DFT results

When tetragonal V-Ru-Pt compound VRuPt2 (P4/mmm) is calculated with r²SCAN (remark: doubtful), the net moment is 0.12 μB/atom. We ran LDA on orthorhombic Mn-Pd compound MnPd5 (Cmmm) and found that its net moment is 0.79 μB/atom. We ran HSE06+D3(BJ) on orthorhombic CuSiO3 (Pmma) (-0.5% biaxial strain in the (001) plane) (remark: not the ground state) and found that its net moment is 0.20 μB/atom. When orthorhombic Mg-Mn-Au-Sn compound MgMn2Au2Sn (Imm2) is calculated with GGA-PBEsol (remark: not the ground state), the net moment is 1.27 μB/atom. When tetragonal La2Mn2O3S2 (I4/mmm) is calculated with rev-vdW-DF2+SOC (remark: not the ground state), the net moment is 1.04 μB/atom. When beta-MnB (-1% biaxial strain in the (100) plane) is calculated with r²SCAN+rVV10, the net moment is 1.04 μB/atom. In the lab, unstrained MnB (Pnma) shows a saturation moment per atom of 0.96 μB (extrapolated to 0 K). When AgNi2Co3 (P4/mmm) is calculated with r²SCAN+rVV10, the net moment is 1.17 μB/atom. We ran AM05 on tetragonal Ru-Ti-Al compound RuTiAl (I4mm) (+6.75% shear strain between [110] and [001]) and found that its net moment is 0.13 μB/atom.